defective anatase TiO2 (16 f.u. cell, 2 Ti → W, 1 Ti vacancy), stress-free C2 structure, lowest-energy arrangement identified, parent anatase axes, a ≤ b; LDA (remark: not checked against measurements; includes local shifts around the defects); mean polar displacement Δ_Ti along a 0.008 Å; polar displacement parallel to b averaged over titanium sites 0.008 Å; average c-axis polar displacement of titanium atoms 0.000 Å; formal-charge ionic polarization 2.6 μC/cm²
In-substituted CaTiO3 perovskite (2 In replacing Ti, 1 O vacancy, 8-f.u. cell), lowest-energy config. found, stress = 0, SG P1, pseudocubic a ≤ b ≤ c; r2SCAN+rVV10 (remark: not checked against measurements; includes local shifts around the defects); mean polar displacement Δ_Ti along a 0.034 Å; polar displacement parallel to b averaged over titanium sites 0.051 Å; average c-axis polar displacement of titanium atoms 0.006 Å
rutile TiO2 with 1 La_Ti and 1 Li_i per 16-f.u. cell, lowest-energy configuration found, relaxed to zero stress, space group P1, parent rutile axes with a ≤ b; LDA (remark: not checked against measurements; the rutile cell is partly reconstructed; the rutile cell can't hold a distortion that may lower it; undoped rutile TiO2 comes out much too soft; includes local shifts around the defects); mean polar displacement Δ_Ti along a 0.019 Å; polar displacement parallel to b averaged over titanium sites 0.015 Å; average c-axis polar displacement of titanium atoms 0.006 Å; formal-charge ionic polarization 6.6 μC/cm²
perovskite (SrTiO3)_8 containing 6 Sr-site Ba and 6 Ti-site Zr, SG Cm, 1 SQS, stress = 0, pseudocubic a ≤ b ≤ c; PBEsol (remark: not checked against measurements; omits the quantum motion that keeps real SrTiO3 non-polar; includes local shifts around the defects); mean polar displacement Δ_Ti along a 0.035 Å; polar displacement parallel to b averaged over titanium sites 0.035 Å; average c-axis polar displacement of titanium atoms 0.163 Å
Ruddlesden-Popper phase Sr5Ti4O13 with 1 Al-for-Ti and 1 Nb-for-Ti substitutions per 2 formula units, lowest-energy configuration found, zero stress, SG C2, ideal RP-cell axes a ≤ b; LDA (remark: not checked against measurements; includes local shifts around the defects); mean polar displacement Δ_Ti along a 0.000 Å; polar displacement parallel to b averaged over titanium sites 0.000 Å; average c-axis polar displacement of titanium atoms 0.006 Å; formal-charge ionic polarization 0.2 μC/cm²
perovskite (CaTiO3)_8 containing 4 Ca-site Na and 4 Ti-site Nb, single quasirandom supercell with P1 symmetry at zero stress, pseudocubic axes a, b, c from shortest to longest; LDA (remark: not checked against measurements; the perovskite cell's tilts and polarity may come from its cation order; includes local shifts around the defects); mean polar displacement Δ_Ti along a 0.005 Å; polar displacement parallel to b averaged over titanium sites 0.025 Å; average c-axis polar displacement of titanium atoms 0.089 Å
anatase TiO2 co-doped with 1 Be and 2 Sb on Ti sites per 16 formula units, stress-free P1 structure, lowest-energy arrangement identified, parent anatase axes, a ≤ b; r2SCAN+rVV10 (remark: not checked against measurements; includes local shifts around the defects); mean polar displacement Δ_Ti along a 0.002 Å; polar displacement parallel to b averaged over titanium sites 0.014 Å; average c-axis polar displacement of titanium atoms 0.018 Å
perovskite (CaTiO3)_8 containing 2 Ca-site Bi and 2 Ti-site Sc, single quasirandom supercell with P1 symmetry at zero stress, pseudocubic axes a, b, c from shortest to longest; PBEsol (remark: not checked against measurements; the perovskite cell's tilts and polarity may come from its cation order; includes local shifts around the defects); mean polar displacement Δ_Ti along a 0.057 Å; polar displacement parallel to b averaged over titanium sites 0.004 Å; average c-axis polar displacement of titanium atoms 0.015 Å
perovskite (SrTiO3)_8 containing 1 Sr-site Nd and 1 Ti-site Al, single quasirandom supercell with P1 symmetry at zero stress, pseudocubic axes a, b, c from shortest to longest; r2SCAN+rVV10 (remark: not checked against measurements; omits the quantum motion that keeps real SrTiO3 non-polar; includes local shifts around the defects); mean polar displacement Δ_Ti along a 0.006 Å; polar displacement parallel to b averaged over titanium sites 0.017 Å; average c-axis polar displacement of titanium atoms 0.018 Å
perovskite BaTiO3 with 1 Sc for Ti and 1 Nb for Ti in 8 formula units, lowest arrangement found, stress-free, space group Cm, pseudocubic axes a ≤ b ≤ c; LDA (remark: not checked against measurements; includes local shifts around the defects); mean polar displacement Δ_Ti along a 0.058 Å; polar displacement parallel to b averaged over titanium sites 0.058 Å; average c-axis polar displacement of titanium atoms 0.120 Å
perovskite (SrTiO3)_8 containing 6 Sr-site Ca and 6 Ti-site Zr, single quasirandom supercell with P1 symmetry at zero stress, pseudocubic axes a, b, c from shortest to longest; LDA (remark: not checked against measurements; the perovskite cell's tilts and polarity may come from its cation order; omits the quantum motion that keeps real SrTiO3 non-polar; includes local shifts around the defects); mean polar displacement Δ_Ti along a 0.045 Å; polar displacement parallel to b averaged over titanium sites 0.032 Å; average c-axis polar displacement of titanium atoms 0.125 Å
TiO2 (anatase, 16 f.u.) with Sc on 1 of the Ti sites and Cl on 1 of the O sites, most favorable arrangement found, cell and ions relaxed, space group Pm, axes referred to ideal anatase, a ≤ b; PBEsol (remark: not checked against measurements; includes local shifts around the defects); mean polar displacement Δ_Ti along a 0.042 Å; polar displacement parallel to b averaged over titanium sites 0.000 Å; average c-axis polar displacement of titanium atoms 0.005 Å